Computed values

r²SCAN gives bismuth at the arsenic position in indium arsenide (charge-neutral) (remark: the host's gap nearly or wholly closes in this functional) a Bi–In bond-stretching force constant (4 nearest In neighbours) of 5.5 eV/Å².